First-principles data

Compound & Symmetry & Case & Method & Remark & Result & experiment \\
\hline
TiPt2S2Se4 & P-3m1, No. 164 & neutral titanium antisite on the platinum site (Ti_Pt), relative to the pure elements, supercell of 36 atoms & MACE-MPA-0 (machine-learned potential) & doubtful: it includes the strain energy of another functional's geometry & formation energy -1.39 eV & - \\
Ta2MoPd & P4/mmm & (110) surface, 6.9 Å film & r²SCAN & - & mean distance to the nearest neighbour 2.686 Å; distance between the film's outermost nuclei 4.521 Å; shortest distance between two atoms 2.651 Å & - \\
SrNiGa3 & I4mm, No. 107 & (100) facet, slab thickness = 6.4 Å & PBEsol & - & work function 3.67 eV & - \\
Y3Sc7 & C2/m, No. 12 & - & LDA & - & density of states within about 0.2 eV of the Fermi level 1.884 states/eV per atom & - \\
Cu7GaAl4 & P-1, No. 2 & (001) facet, slab thickness = 19.0 Å & HISS & - & calculated band gap 0.00 eV & - \\
Sn2BiSbSe5 & Cm, No. 8 & (010) facet, slab thickness = 11.7 Å & rVV10 & doubtful: it includes the strain energy of another functional's geometry & surface energy 0.33 J/m² & - \\
Sc2S3 & Fddd, No. 70 & antimony substitutional on scandium (Sb_Sc) (site 1 of 2), 1 in every 16 substituted & HSE06 & - & calculated widest gap near the Fermi level 1.667 eV; calculated gap between filled and empty levels 1.667 eV & undoped Sc2S3 (Fddd): band gap = 2.8 eV \\
Sr3Pd3Si & P-1, No. 2 & neutral silicon self-interstitial (Si_i), calculated in a cell of 28 atoms & PBEsol & - & density of states within about 0.4 eV of the Fermi level 0.499 states/eV per atom & - \\
Ca5Y3S8 & R-3m, No. 166 & lead substitutional on calcium (Pb_Ca) (site 1 of 3), 1 in every 10 substituted & r²SCAN & - & density of states within about 0.4 eV of the Fermi level 0.273 states/eV per atom & - \\
La2Rh3ZnSi4 & P-4m2, No. 115 & neutral zinc vacancy defect (v_Zn), calculated in a cell of 40 atoms & r²SCAN & - & density of states within about 0.4 eV of the Fermi level 0.603 states/eV per atom & - \\
CuNiAl3 & Cmcm, No. 63 & - & r²SCAN+rVV10 & doubtful: it includes the strain energy of another functional's geometry & formation energy -0.30 eV per atom & - \\
Ti4MoC4 & I4/m, No. 87 & - & PBEsol & - & volume 10.9 Å³ per atom & - \\
Mo5Ag & C2/m, No. 12 & neutral silver antisite on the molybdenum site (Ag_Mo) (site 3 of 3), calculated in a cell of 36 atoms & r²SCAN & doubtful: the result may have an error that comes from the set-up or the analysis & mean outward shift of the defect site's first shell of neighbours 0.070 Å & - \\
Fe4CoPt2Ni & P4mm, No. 99 & (110) facet, slab thickness = 9.4 Å & HSE06 & - & work function 4.60 eV & - \\
Mg5AgSn4 & P4/mmm, No. 123 & (110) facet, slab thickness = 4.7 Å & WC & doubtful: it includes the strain energy of another functional's geometry & surface energy 0.69 J/m² & - \\
YCoGa & P31m, No. 157 & - & HSE06 & - & density of states within about 0.4 eV of the Fermi level 0.577 states/eV per atom & - \\
Tl4ZrTe4 & C2/m, No. 12 & (110) facet, slab thickness = 12.1 Å & r²SCAN & - & ionization potential 4.74 eV & - \\
Pt5Zn & P4/mmm, No. 123 & palladium substitutional on platinum (Pd_Pt) (site 2 of 3), 1 in every 20 substituted & r²SCAN+SOC & - & density of states within about 0.4 eV of the Fermi level 0.964 states/eV per atom & - \\
Ag3AuAl4O8 & Imm2, No. 44 & - & SevenNet-l3i5 (machine-learned potential) & - & transverse speed of sound in a polycrystal 2.874 km/s; elastic Debye temperature 426.1 K & - \\
CaHg2 & P6/mmm & neutral Hg vacancy, 36-atom cell, Hg-rich & TM & doubtful: it includes the strain energy of another functional's geometry & formation energy 1.25 eV & - \\
Li2PdZnO4 & P2/m, No. 10 & - & vdW-DF & - & bulk modulus 106 GPa & - \\
Ca3LaY3Te8 & R-3m, No. 166 & - & HSEsol & - & density of states within about 0.4 eV of the Fermi level 0.277 states/eV per atom & - \\
Ga3Al2B3P8 & P222, No. 16 & tin substitutional on gallium (Sn_Ga) (site 2 of 2), 1 in every 6 substituted & MACE-MPA-0+D3(BJ) (machine-learned potential) & - & substitution energy 0.86 eV & - \\
Pt2Ni3Sn4 & P3m1, No. 156 & (11-20) facet, slab thickness = 4.2 Å & HSE06 & doubtful: it includes the strain energy of another functional's geometry & surface energy 1.18 J/m² & - \\
La2Ag4ZnAl3 & C222, No. 21 & germanium substitutional on aluminum (Ge_Al) (4-fold site), 1 in every 9 substituted & optPBE-vdW & - & density of states within about 0.4 eV of the Fermi level 0.639 states/eV per atom & - \\
Sr2AuSb & P4/mmm & neutral Au interstitial, 32-atom cell & r²SCAN & - & density of states within about 0.4 eV of the Fermi level 0.271 states/eV per atom & - \\
Fe2Co2PtNi & P-3m1 & (11-20) surface, 8.1 Å film & HISS & - & calculated band gap 0.00 eV & - \\
CrB-type YGe & - & - & r²SCAN & - & density of states within about 0.2 eV of the Fermi level 0.453 states/eV per atom; mean Fermi velocity 5.130 10⁵ m/s & - \\
ordered In0.8Al0.2P0.2Sb0.8 & Imm2, No. 44 & (010) facet, slab thickness = 11.2 Å & r²SCAN & - & calculated smallest direct gap 0.745 eV & - \\
HfMoAs & P-62m & - & r²SCAN & - & volume 16.8 Å³ per atom & - \\
Pu2Zn3Pd & R-3m & - & r²SCAN & not the ground state & net magnetic moment 1.87 μB per atom & - \\
Y6In3O2 & I4/mmm & - & r²SCAN & - & volume 24.6 Å³ per atom & - \\